SCAN run on AlB2-type NbB2 (P6/mmm), neutral C interstitial, 24-atom cell, Nb-rich (remark: doubtful: it includes the strain energy of another functional's geometry) finished: defect formation enthalpy ΔHf = 6.16 eV
PET-OMAD-S (machine-learned potential) run on hexagonal Zr₆GaBi₂ (P-62m), neutral Zr antisite on the Bi site, 27-atom supercell, elemental reference states finished: defect formation enthalpy ΔHf = 2.32 eV
hybrid DFT (HSE06) run on rhombohedral SrY₂Al₉ (R-3m), neutral Sr vacancy defect, 48-atom supercell, elemental reference states (remark: doubtful: it includes the strain energy of another functional's geometry) finished: defect formation enthalpy ΔHf = 1.80 eV
DFT (r2SCAN) run on cubic Rh₂CuGe (Fm-3m), neutral Cu antisite on the Ge site, 32-atom supercell, elemental reference states (remark: doubtful) finished: defect formation enthalpy ΔHf = 1.60 eV
DFT (PBEsol) run on ordered W₀.₆Mo₀.₄S₂, neutral W antisite on the Mo site (site 1 of 2) in a sheet, 30-atom supercell, elemental reference states finished: defect formation enthalpy ΔHf = 0.19 eV
DFT (PBEsol) run on hexagonal Hf₅ZnSb₃ (P6₃/mcm), neutral Zn vacancy defect, 36-atom supercell, elemental reference states finished: defect formation enthalpy ΔHf = 1.40 eV
hybrid DFT (HSE06) run on monoclinic ordered Mg₀.₁₂₅Cd₀.₅Zn₀.₃₇₅S (Cm), neutral S vacancy defect (site 8 of 8), 32-atom supercell, elemental reference states finished: defect formation enthalpy ΔHf = 3.10 eV
SevenNet-l3i5 (machine-learned potential) run on hexagonal LaBr₃ (P6₃/m), neutral La vacancy defect, Br-rich environment, 24 atoms per supercell finished: defect formation enthalpy ΔHf = 0.20 eV